- Sn3As2 (Pn-3m): PBE DOS within ~0.2 eV of EF 0.327 states/eV per atom
- CoVB2 (I-4m2), P = 5 GPa: PBE DOS within ~0.2 eV of EF 0.484 states/eV per atom
- CdSnPbTe3 (I4mm): r2SCAN DOS within ~0.2 eV of EF 0.113 states/eV per atom
- TaN (P-62m), under biaxial strain of +0.75% in the (10-10) plane: LDA DOS within ~0.2 eV of EF 0.103 states/eV per atom
- Zr2CN (R-3m): LDA DOS within ~0.2 eV of EF 0.254 states/eV per atom, ⟨vF⟩ 8.295 10⁵ m/s
- VTaN2 (P3m1): PW91 DOS within ~0.2 eV of EF 0.444 states/eV per atom, ⟨vF⟩ 2.521 10⁵ m/s
- VPtNi (Pmmm), +3% biaxial strain in the (001) plane, other dimensions held: WC DOS within ~0.2 eV of EF 0.897 states/eV per atom
- TiZrSi2 (Cmmm), at the lattice parameters of NbTiSi2: PBEsol DOS within ~0.2 eV of EF 0.574 states/eV per atom
- MoReS4, two-dimensional crystal: LDA (VWN) DOS within ~0.2 eV of EF 0.494 states/eV per atom
- NiRu (P3m1): revPBE DOS within ~0.2 eV of EF 1.370 states/eV per atom
- InNi2Ge (Fm-3m): PBEsol DOS within ~0.2 eV of EF 0.390 states/eV per atom, ⟨vF⟩ 6.208 10⁵ m/s
- Al4Ni2CoRu (R-3m), under biaxial strain of +0.8% in the (0001) plane: revPBE DOS within ~0.2 eV of EF 0.448 states/eV per atom, electron spin polarization in an energy window around EF 13.10 %, maximum local spin moment 0.799 μ_B